Calculated properties

| compound | symmetry | system | functional | remark | electron affinity (EA) [eV] | measured |
|---|---|---|---|---|---|---|
| GaInS2Se | Cmc21, No. 36 | atomically thin sheet, number of layers: 1 | SCAN+rVV10 | - | 4.4 | - |
| Li2KAsBr6(11-20) slab | R-3, No. 148 | slab thickness = 6.7 Å | HSE06 | - | 3.7 | - |
| Ca2VO4 | - | (010) film, about 14 Å thick (on the ordered crystal's own axes), with Pb for the outermost Ca | r²SCAN | - | 3.8 | - |
| TaSr2RbO5(100) slab | Immm, No. 71 | slab thickness = 8.0 Å | GGA-PBEsol | - | 1.1 | - |
| CaBaLi2P2(11-20) slab | P-3m1, No. 164 | slab thickness = 8.8 Å | LDA | - | 1.7 | - |
| TaKN2(110) slab | I-42d, No. 122 | slab thickness = 8.2 Å | SCAN+rVV10 | - | 2.5 | - |
| PtS2Cl2 | C2/m, No. 12 | atomically thin sheet, number of layers: 1 | HISS | - | 6.0 | - |
| ZnWO4 (zinc tungstate) | P21/c, No. 14 | (010) face, slab thickness = 4.7 Å | GGA-PBEsol | - | 4.3 | - |
| CuKTe(11-20) slab | P63/mmc, No. 194 | slab thickness = 8.8 Å | HSE06 | - | 2.2 | - |
| Fr4OCl2(100) slab | I4/mmm, No. 139 | slab thickness = 14.5 Å | N12 | - | 1.5 | - |
| β-strontium cyanamide(11-20) slab | - | slab thickness = 3.9 Å | HSE06 | - | 1.5 | - |
| A-type lanthana(10-11) slab | - | slab thickness = 11.8 Å | HSE06 | - | 0.9 | La2O3 (P-3m1): electron affinity = 1.9 eV |
| Ca3InN3 | Cmcm | (001) surface, 10.0 Å film | GGA-PBEsol | - | 3.2 | - |
| K2LiScCl6 | I4/m | (100) surface, 10.3 Å film | r²SCAN | - | 3.6 | - |
| Zn4HgSTe4(11-20) slab | R3m, No. 160 | slab thickness = 6.4 Å | r²SCAN | - | 3.6 | - |
| BiRaO2I(100) slab | Cmcm, No. 63 | slab thickness = 9.2 Å | GGA-PBEsol | - | 3.6 | - |
| NbOBr2 (niobium oxide dibromide) | C2, No. 5 | atomically thin sheet, 2L | HSE06+D3 | - | 4.5 | - |
| MoCs2OBr5(100) slab | I4mm, No. 107 | slab thickness = 15.0 Å | GGA-PBEsol | - | 4.9 | - |
| CuGaOS | P21/c | (001) surface, 5.9 Å film | HLE16 | - | 4.4 | - |
| CsMgTlTe2 | C2/m | (010) surface, 9.4 Å film | HSEsol | - | 2.2 | - |
| Mg2Cd3Te5 | I-4m2 | (100) surface, 6.9 Å film | GGA-PBEsol | - | 3.7 | - |
| SrO3(100) slab | Aea2, No. 41 | slab thickness = 14.7 Å | HSE06 | - | 0.8 | - |
| BaCrO4 | Pnma | (100) surface, 4.5 Å film | GGA-PBEsol | - | 3.8 | - |
| Hf3S2SeTe3 | R3 | sheet, 2 layers | HSE06+D3(BJ) | doubtful: this k-mesh is coarse for a metal | 4.6 | - |